Within PBEsol+DMFT, Ti3AlC [Pm-3m] is found to have a largest lasting moment of a d shell in the paramagnet of 0.121 μB, a largest instantaneous moment of a d shell of 1.602 μB and a mass enhancement of the quasiparticles of 1.183.
Within PBEsol+DMFT, the Rh-Pd-Ga compound Rh3PdGa2 [P-3m1] is found to have a largest lasting moment of a d shell in the paramagnet of 0.106 μB, a largest instantaneous moment of a d shell of 1.229 μB and a mass enhancement of the quasiparticles of 1.186.
Within PBEsol+DMFT, the Fe-Pt-Ni compound FePt2Ni [C2/m] is found to have a largest lasting moment of a d shell in the paramagnet of 2.647 μB and a largest instantaneous moment of a d shell of 2.857 μB.
RhRu [Pm-3m] was studied in PBEsol+DMFT, where its largest lasting moment of a d shell in the paramagnet equals 0.495 μB, its largest instantaneous moment of a d shell equals 1.707 μB and its mass enhancement of the quasiparticles equals 1.486.
the magnesium manganese selenide MgMnSe2 [Cm] was studied in PBEsol+DMFT (remark: not the ground state), where its largest lasting moment of a d shell in the paramagnet equals 4.825 μB and its largest instantaneous moment of a d shell equals 4.843 μB.
LaBiRuAlO6 [R3] (at 6 GPa) was studied in PBEsol+DMFT, where its largest lasting moment of a d shell in the paramagnet equals 0.886 μB and its largest instantaneous moment of a d shell equals 1.366 μB.
Within PBEsol+DMFT, MnC2N2SeS [Cm] (remark: not the ground state) is found to have a largest lasting moment of a d shell in the paramagnet of 4.752 μB and a largest instantaneous moment of a d shell of 4.778 μB.
the Mg-La-Rh compound MgLaRh4 [F-43m] was studied in PBEsol+DMFT, where its largest lasting moment of a d shell in the paramagnet equals 0.102 μB, its largest instantaneous moment of a d shell equals 1.233 μB and its mass enhancement of the quasiparticles equals 1.202.